Simulation summary

DFT (LDA) gives a sheet of CoTeI (space group Pmmn) (1 layer) a calculated band gap of 0.00 eV.
DFT (r2SCAN) predicts that the (100) surface of HgTe₂Zn (space group Pna2₁) (7.7 Å slab) has a surface energy of 0.18 J/m2.
HISS predicts that Co₂Sc₂Si (space group P-1) has a density of states within about 0.4 eV of the Fermi level of 0.519 states/eV per atom.
hybrid DFT (HSE06) gives a neutral vacant Ni site (Va_Ni) (site 2 of 4) in MgNi₈Y₃ (space group Cm) (36 atoms/cell) a density of states within about 0.4 eV of the Fermi level of 0.450 states/eV per atom.
DFT (r2SCAN) predicts that a neutral Ge antisite on the Ga site (Ge_Ga) (site 2 of 3) in Ba₄Ga₃Ge (space group Pmm2) (32 atoms/cell) has a mean outward shift of the defect site's first shell of neighbours of -0.013 Å and a largest shift of a host atom of 0.045 Å.
TM gives a Be-for-Ga substitution (Be_Ga) in As₂Ga₂InSb (space group I-4m2) (sublattice concentration 1/10) (remark: doubtful: it includes the strain energy of another functional's geometry) a substitution energy of 0.57 eV.
HSE12s predicts that the (100) surface of Cs₂I₃Rb (space group Immm) (8.0 Å slab) has a calculated band gap of 4.07 eV.
MACE-MPA-0 (machine-learned potential) gives a Pd-for-Si substitution (Pd_Si) (site 2 of 3) in breyite (monocalcium silicate) (sublattice concentration 1/6) a substitution energy of 9.49 eV.
hybrid DFT (HSE06) gives neutral B in an interstitial position (Bᵢ) in Al₂CoHf (space group P4/mmm) (vs. pure elements, 32 atoms/cell) (remark: doubtful: it includes the strain energy of another functional's geometry) a formation energy of 0.58 eV.
DFT (PBEsol) predicts that Pd₂SbSr (space group Pnma) has a volume of 21.9 Å³/atom.
SevenNet-0 (machine-learned potential) gives neutral H in an interstitial position (Hᵢ) in Ga₂SbY (space group P4/mmm) (vs. pure elements, 32 atoms/cell) a formation energy of 0.97 eV.
DFT (LDA) predicts that the (100) surface of Ge₂SiSn₃ (space group I-4m2) (6.5-Å-thick slab passivated with hydrogen) has an ionization energy of 4.59 eV.
r2SCAN+SOC gives the (110) surface of PdAuIn2 (space group P4/mmm) (9.4 Å film) a density of states within about 0.2 eV of the Fermi level of 0.368 states/eV per atom.
DFT (PBEsol) predicts that a Fe-for-Bi substitution (Fe_Bi) in Bi₂La₇N₂Sb (space group I4/mmm) (sublattice concentration 1/4) has a density of states within about 0.4 eV of the Fermi level of 0.811 states/eV per atom, a spin polarisation near the Fermi level of -11.23 %, a net spin moment of the cell of 2.022 μB and a largest spin moment on one atom of 2.548 μB.
r2SCAN+SOC predicts that Ca₃Ga₂Pt₄ (space group C2/m) (remark: doubtful: it includes the strain energy of another functional's geometry) has a formation energy of -0.93 eV/atom.
hybrid DFT (HSE06) gives Ga substituting for Fe in L12 Fe3Pt (space group Pm-3m) (1 in 24) (remark: doubtful: the cells may differ in a second way, such as a distortion that only some of them made, so their differences needn't come from the stated change) a substitution energy of -2.16 eV.
HSE06+D3 predicts that an ultrathin sheet of BaSSe (space group Cmcm) (1 ML) has a calculated smallest direct gap of 2.506 eV.
hybrid DFT (HSE06) predicts that the (001) surface of AuPSr (space group P2₁3) (9.8 Å slab) has a surface energy of 0.76 J/m2.
r2SCAN+SOC predicts that a neutral In-on-Sn antisite in Ag3In4Sn (space group P3m1) (32-atom cell) (remark: doubtful) has a density of states within about 0.4 eV of the Fermi level of 0.341 states/eV per atom.
MS-B86bl predicts that CuNiRuW (space group Pmmm) (remark: doubtful: it includes the strain energy of another functional's geometry) has an energy of mixing from WRuNi2 and WRuCu2 in the P4/mmm structure of 6.717 meV/atom.
HSEsol predicts that the (001) surface of Rh₃V₂ (space group Immm) (13.7 Å slab) has a work function of 4.00 eV.
r2SCAN-L gives a Sb-for-P substitution (Sb_P) in Nb₅Ni₄P₄ (space group P-1) (sublattice concentration 1/8) a density of states within about 0.4 eV of the Fermi level of 0.511 states/eV per atom.
hybrid DFT (HSE06) gives Ag₆Au₅Ga (space group Immm) a calculated band gap of 0.00 eV.
r2SCAN+D4 predicts that CdHg₂Se₅Zn₂ (space group I-4m2) has a volume of 26.2 Å³/atom.
EV93 predicts that La₃NiSi₃ (space group Imm2) has a density of states within about 0.2 eV of the Fermi level of 0.803 states/eV per atom.
HSE12s gives the (010) surface of MgZn3O4 (space group Cmcm) (7.8 Å film) (remark: doubtful: it includes the strain energy of another functional's geometry) a surface energy of 2.86 J/m2.
MACE-MPA-0 (machine-learned potential) predicts that RhPdAu7 (space group Imm2) has a formation energy of 0.03 eV/atom.
DFT (PBEsol) gives vacancy-ordered double perovskite cesium hexabromostannate(IV) (space group Fm-3m) (remark: doubtful) a static dielectric constant of 6.8.
SOGGA11-X gives NO₂SrTa (space group Ima2) a median energy of the optical transitions of 8.931 eV.
DFT (r2SCAN) gives AgPd₉Pt₂ (space group P4/mmm) a lattice constant a of 3.920 Å and a lattice constant c of 11.81 Å.
OFR2 gives a neutral vacant Sb site (Va_Sb) in MnO₈Sb₂Sn (space group Cmmm) (24 atoms/cell) (remark: not the ground state) a density of states within about 0.4 eV of the Fermi level of 0.273 states/eV per atom, a spin polarisation near the Fermi level of 65.09 %, a net spin moment of the cell of 5 μB and a largest spin moment on one atom of 2.601 μB.
hybrid DFT (HSE06) predicts that the (110) surface of CrMg₂N₄Sr (space group Pmn2₁) (8.8 Å slab) has a surface energy of 1.02 J/m2.